DFT results

rev-vdW-DF2 gives the band of the O-H stretch of OH bonded to Si (one mode per cell) at the reacting site after the step Mg-O-H* + HfCl4 → Mg-O-HfCl3* + HCl (earlier: MgCp2 binds at O-H and loses Cp as CpH, then H2O replaces the grafted group's Cp with OH, releasing CpH) on α-cristobalite SiO2(101) surface with 4.9 single silanol groups per nm² (cell area 1.6 nm²) (remark: such values missed their lab check in r2SCAN+rVV10; the product may have lower forms) a harmonic vibrational wavenumber ν̃ of 3708 1/cm.

r²SCAN gives a pair made of a vacant Ga site and Si at the Ga position in wurtzite GaN (charge 0, C1 symmetry, local vibrational mode: the 3rd highest of 7, mainly a stretch of N-Si) (remark: the ground state's spin is unsure; may lie within the host's longitudinal optical band) an ω_harm of 757 1/cm and a harmonic frequency with the defect's ²⁸Si replaced by ³⁰Si of 753 1/cm.

rev-vdW-DF2 gives the band of the symmetric N-C stretch of CH3 bonded to N (one mode per cell) at the reacting site before the step NMe2* → MeN=CH2* + H* (earlier: NMe2 is adsorbed alone) on bare Mo(110) (1.1 nm² cell) (remark: such values missed their lab check in r2SCAN+rVV10) a harmonic vibrational wavenumber ν̃ of 893 1/cm.

r²SCAN+rVV10 gives a gain peak (mostly the umbrella of CH3 bonded to Pt; the higher in wavenumber of 2 such) in the infrared difference spectrum (after less before, reacting groups only, field normal to the surface, 20 cm-1 line width) of the step Pt(MeCp)Me3 → C9H15Pt* + H* (Pt(MeCp)Me3 dissociates at a C-H bond of the ring's methyl) on Ir(111), with a quarter layer of O in fcc hollows (2×2) (1.0 nm² cell) (remark: such values missed their lab check in r2SCAN+rVV10; the product may have lower forms) a harmonic vibrational wavenumber ν̃ of 1278 1/cm.

PBEsol at r²SCAN's lattice predicts that a pair made of P on the In site and Cd at the In position in cubic InP (space group F-43m) (charge -1, C1 symmetry, local vibrational mode: the highest of 10) has a harmonic frequency calculated in the 64-atom host supercell with one k-point of 401 1/cm.

r²SCAN+rVV10 gives the band of the skeletal bend at CH bonded to two C (mixed with the C-C stretch of CH bonded to two C; bend of CH bonded to two C; the highest in wavenumber of 4 such; one mode per cell) at the reacting site after the step O-H* + SiPh(OMe)3 → O-SiPh(OMe)2* + MeOH on hydroxylated α-Al2O3(0001), with 15.3 bridging OH per nm² (1.4 nm² cell) (remark: such values missed their lab check in r2SCAN+rVV10; the product may have lower forms) a harmonic vibrational wavenumber ν̃ of 1053 1/cm and a harmonic frequency with H replaced by D of 856 1/cm.

rev-vdW-DF2 gives the band of the antisymmetric N-C stretch of CH3 bonded to N (mixed with the rock of CH3 bonded to N; the 3rd highest in wavenumber of 3 such; 2 modes per cell) at the reacting site after the step Ti(NMe2)4 → Ti(NMe2)3* + NMe2* on bare Ru(0001) (1.0 nm² cell) (remark: such values missed their lab check in r2SCAN+rVV10; the product may have lower forms) an intensity-weighted mean harmonic frequency of 1007 1/cm.

PBEsol at r²SCAN's lattice gives a pair made of N at the O position and N at the O position in B4 ZnO (charge -1, Cs symmetry, local vibrational mode: the 2nd highest of 3, shared by the defect's N and N) (remark: its lab check passed, but had no case like this; may lie within the host's longitudinal optical band) an ω_harm of 593 1/cm.

r²SCAN+rVV10 gives the band of the rock of CH3 bonded to Si (mixed with the antisymmetric Si-C stretch of CH3 bonded to Si; the 3rd highest in wavenumber of 3 such; 3 modes per cell) at the reacting site after the step SiMe3(NMe2) → SiMe3* + NMe2* on bare GaAs(110) (cell area 1.4 nm²) (remark: the product may have lower forms) an intensity-weighted mean harmonic frequency of 690 1/cm and a harmonic frequency with H replaced by D of 540 1/cm.

r²SCAN+rVV10 gives the band of the Si-N stretch of NH2 bonded to Hf and Si (one mode per cell) at the reacting site after the step N-H* + HfCl4 → N-HfCl3* + HCl on amorphous Si3N4 with 4.3 NH2 and 4.3 NH per nm² (1.2 nm² cell) (remark: such values missed their lab check in r2SCAN+rVV10; one small patch, and a learned potential made the glass; the product may have lower forms) a harmonic vibrational wavenumber ν̃ of 760 1/cm and a harmonic frequency with H replaced by D of 740 1/cm.

rev-vdW-DF2 gives the band of the bend of SiH bonded to Ge and two Si (mixed with the bend of SiH bonded to three Si; 3 modes per cell) beside the reacting site before the step SiH2Cl2(g) → SiHCl2* + H* (at two bonded surface atoms (bare Ge and bare Ge)) on Si(110) surface with all other sites capped by H (cell area 1.3 nm²) an intensity-weighted mean harmonic frequency of 604 1/cm.

RPBE at r²SCAN's lattice predicts that a pair made of O at an interstitial site and P at the Ge position in zinc blende Si0.5Ge0.5 (an ordered alloy, charge -1, C2v symmetry, local vibrational mode: the 3rd highest of 8) has a harmonic frequency calculated in the 64-atom host supercell with one k-point of 460 1/cm.

HSE06 at r²SCAN's lattice predicts that a pair made of S at the O position and Mg at the Hf position in monoclinic HfO2 (charge +2, at a 3-fold site of O, C1 symmetry, local vibrational mode: the highest of 2, mainly a stretch of O-S) (remark: its lab check passed, but had no case like this) has an ω_harm of 964 1/cm.

GGA-PBEsol gives a pair made of S at a substitutional site and S at a substitutional site in diamond-cubic Ge (at the measured lattice, charge +2, D3d symmetry, local vibrational mode: the 2nd highest of 2, 2-fold degenerate) a harmonic frequency calculated in the 64-atom host supercell with one k-point of 296 1/cm.

HSE06 at r²SCAN's lattice gives a pair made of Si at the Y position and Al at the Y position in cubic Y2O3 (charge +1, C1 symmetry, local vibrational mode: the 3rd highest of 5, mainly a stretch of O-Si) (remark: its lab check passed, but had no case like this) an ω_harm of 774 1/cm.

PBEsol at r²SCAN's lattice predicts that F on O's site next to N on O's site in rutile GeO2 (space group P42/mnm) (charge 0, C2v symmetry, local vibrational mode: the highest of 2) (remark: its lab check passed, but had no case like this; may lie within the host's longitudinal optical band) has an ω_harm of 898 1/cm.

RPBE at r²SCAN's lattice gives a pair made of H at an interstitial site and a vacant Ga site in zinc blende GaP (space group F-43m) (charge -2, C3v symmetry, local vibrational mode: the highest of 3, mainly a stretch of P-H) a harmonic frequency calculated in the 64-atom host supercell with one k-point of 2271 1/cm.

r²SCAN+rVV10 gives the band of the Al-O stretch of O bonded to Al and two Zn (mixed with the skeletal bend at Zn bonded to four O; one mode per cell) at the reacting site before the step O-H* + O-AlCl2* → (O)2AlCl* + HCl (earlier: AlCl3 monomer binds at O-H and loses Cl as HCl) on amorphous InGaZnO4 with 6.9 OH per nm² (1.2 nm² cell) (remark: such values missed their lab check in r2SCAN+rVV10; one small patch, and a learned potential made the glass; other bonds also changed, which the equation doesn't show) a harmonic vibrational wavenumber ν̃ of 839 1/cm and a harmonic frequency with H replaced by D of 848 1/cm.

HSE06 at r²SCAN's lattice gives a pair made of B at the Mg position and Al at the Mg position in MgO (space group Fm-3m) (charge +1, Cs symmetry, local vibrational mode: the highest of 3) (remark: its lab check passed, but had no case like this) an ω_harm of 785 1/cm.

rev-vdW-DF2 gives the band of the bend of OH bonded to two Zr (the 2nd highest in wavenumber of 4 such; 3 modes per cell) at the reacting site after the step O-H* + HfCl4 → O-HfCl3* + HCl on hydroxylated monoclinic ZrO2(001), with 7.5 bridging OH per nm² (1.1 nm² cell) (remark: such values missed their lab check in r2SCAN+rVV10; the product may have lower forms) an intensity-weighted mean harmonic frequency of 722 1/cm.

RPBE at r²SCAN's lattice predicts that Be on Ga's site next to Fe on Ga's site in beta-Ga2O3 (space group C2/m) (charge +1, at a 4-fold site of Ga and a 6-fold site of Ga, C1 symmetry, local vibrational mode: the 2nd highest of 2) (remark: its lab check passed, but had no case like this; may lie within the host's longitudinal optical band) has an ω_harm of 859 1/cm.